Simulation summary

When Nb3V3SnGe (No. 25) is calculated with GGA-PBE, the V/N is 16.3 Å³/atom.
We ran GGA-PBEsol on Ru4Ir (No. 8) (uniaxial strain ∥ [010]: +3%) and found that its distance from iridium to the furthest atom in its first coordination sphere is 2.781 Å and its average strain perpendicular to the loading direction is -0.688 %.
We ran PET-OMAD-S (machine-learned potential) on In3GaS4 (No. 97) (remark: without LO-TO splitting) and found that its maximum zone-center phonon frequency (no LO-TO splitting) is 335 1/cm.
When PtInAl (No. 216) (+3.6% (001) biaxial strain, out-of-plane dimension fixed) is calculated with GGA-PBEsol (remark: without LO-TO splitting), the maximum zone-center phonon frequency (no LO-TO splitting) is 203 1/cm.